Simulation summary

DFT (PBEsol) gives RbNaH2O2 [Pm] (-2% uniaxial strain along [001]) a cell parameter a of 4.225 Å, a length of lattice vector b of 4.010 Å, a c-axis length of 5.795 Å, a D_calc of 2.555 g/cc, an avg. NN distance r_NN of 1.475 Å and a shortest Rb–neighbor distance in the first coordination shell of 2.759 Å.
DFT (PBE) predicts that Hf3TiO8 [C222] has a cell parameter a of 5.587 Å, a length of lattice vector b of 10.40 Å, a c-axis length of 5.593 Å, a D_calc of 7.272 g/cc and an avg. NN distance r_NN of 2.017 Å.
DFT (PBE) gives Ca2ZrTiO6 [P4/mmm] (remark: doubtful) a reciprocal of the direction-averaged inverse hole effective mass of 1.488 m_0.
DFT (PBEsol) predicts that MgMn3Se4 [P-4m2] has a magnetic moment per atom of 0.00 μ_B/atom.
HSE03 gives a two-dimensional crystal of WMoO6 (+0.75% biaxial strain in its plane) (remark: doubtful) an ionisation energy of 9.18 eV.
Stillinger-Weber (force field) gives HgZnTe2 [R3m] (+3.6% biaxial strain in the (11-20) plane, other dimensions held) a strain energy of 25.64 meV per atom and a mean biaxial stress (tension positive) of 3.535 GPa.
PET-OMat-S (machine-learned potential) gives Nb4AlC3 MAX phase (at 4 GPa) a volume per atom of 12.9 Å³/atom.
DFT (PBEsol) gives a two-dimensional crystal of MoSe2 (-3% biaxial strain in its plane) (remark: without LO-TO splitting) a top zone-centre optical mode of 362 cm-1.